Calculated properties

We ran r²SCAN+SOC on tetragonal W3Si4 (100) [I4/mmm] (7.9 Å film) and found that its surface energy γ is 3.01 J/m².

We ran rVV10 on gold at the nickel position (Au_Ni) in CuAl2-type Ta2Ni [I4/mcm] (1 in 8) and found that its DOS near EF (about ±0.4 eV) is 0.905 states/eV per atom.